DFT results

K$_2$ZnSb(SH)S$_3$ [P-1, triclinic], Sb-site vacancy by r2SCAN with HSE06 band edges (remark: further charges may be stable) -> unpaired electrons (charge +2) 1, unpaired electrons (charge +1) 0.00, unpaired electrons (charge -1) 0.00, unpaired electrons (charge -3) 0.00